Computed values

V4GaSiC2 in P-6m2 | GGA-PBEsol | volume: 11.3 Å³ per atom
Hf3ZrPd2 in P4mm | r²SCAN | volume: 19.5 Å³ per atom
CsRbCdZn2O4 in Cm, No. 8 | GGA-PBEsol (remark: doubtful) | hole mass (harmonic mean over directions): 1.712 m_e
YBiO2I2 in P4mm, No. 99, under biaxial strain of +3% in the (001) plane | rVV10 | energy relative to the unstrained cell: 16.66 meV/atom | mean in-plane stress, positive in tension: 3.439 GPa
Zr2TaMo3 in P2/m, No. 10 | DFT-LDA (remark: doubtful: it includes the strain energy of another functional's geometry) | formation energy: 0.05 eV per atom
ScGa2AlN4 in P-4m2, -3% biaxial strain in the (110) plane | MACE-MPA-0 (machine-learned potential) | energy relative to the unstrained cell: 14.24 meV/atom | mean in-plane stress, positive in tension: -6.635 GPa
AsOF in Cc, No. 9 | HSE06+D3(BJ) | calculated band gap: 5.55 eV
CoCu2Al in Pmmm, No. 47 | SevenNet-l3i5 (machine-learned potential) | formation energy: -0.20 eV per atom